Calculated properties

According to HSE06, LaLiTiO4 (P4/nmm) (at 9 GPa) has a computed minimum direct band gap of 4.601 eV.

At the TM level, fluorite-type SnO$_{2}$ shows a computed minimum direct band gap of 1.801 eV. In experiments on SnO2 (rutile, P42/mnm), the band gap is 3.6 eV (direct, low temperature).

According to HISS, C10H8ClNO2S (P-1) has a computed minimum direct band gap of 5.407 eV.

At the MS1 level, LaTaO$_{4}$ (Pbca, #61) shows a computed minimum direct band gap of 2.950 eV.

At the HSE06 level, Ge$_{4}$Sb$_{2}$S$_{7}$ (R-3m, #166) (under uniaxial strain of -2% in the [1-100] direction) shows a computed minimum direct band gap of 0.524 eV.

According to EV93, C$_{7}$H$_{8}$S (P2$_{1}$, #4) has a computed minimum direct band gap of 3.730 eV.

According to revPBE0, Cs$_{4}$Ag$_{2}$PAs (Amm2, #38) ((100) in-plane biaxial strain of +0.8%) has a computed minimum direct band gap of 2.404 eV.

According to HSE06, KMgBiCl$_{6}$ (P312, #149) (under 3 GPa pressure) has a computed minimum direct band gap of 5.033 eV and a median photon energy hν for optical transitions of 10.22 eV.

At the PBEsol+D3 level, C$_{10}$H$_{10}$Br$_{4}$N$_{2}$Zn (P2$_{1}$/c, #14) (at the lattice parameters of C$_{10}$H$_{10}$Cl$_{4}$N$_{2}$Zn) shows a computed minimum direct band gap of 1.633 eV.

At the LDA level, ZnPb2SnS4 (C2/m) (remark: doubtful: the gap is so narrow that the bands may be crossed or inverted) shows a computed minimum direct band gap of 0.468 eV.

At the TPSSh level, C$_{2}$H$_{4}$N$_{4}$ (Cc, #9) shows a computed minimum direct band gap of 6.160 eV.

At the LDA level, C22H8NiO6S12 (P21/c) (at 1.5 GPa) (remark: doubtful: the cell isn't fully relaxed) shows a computed minimum direct band gap of 0.543 eV.

According to HSE06, Rb$_{2}$WClI$_{2}$Br$_{3}$ (Fmm2, #42) (under uniaxial strain of -0.5% in the [100] direction) (remark: doubtful) has a computed minimum direct band gap of 0.265 eV.

According to HSE06, AgSbSe (Pnma) (+1.6% uniaxial strain along [001], other dimensions held) has a computed minimum direct band gap of 0.668 eV.

At the HSE06 level, Mg$_{2}$Cd$_{2}$ZnSe$_{5}$ (Cm, #8) shows a computed minimum direct band gap of 2.425 eV.

At the DSH level, Ga$_{2}$SiGeO$_{6}$ (P31m, #157) (under 9 GPa pressure) shows a computed minimum direct band gap of 6.777 eV.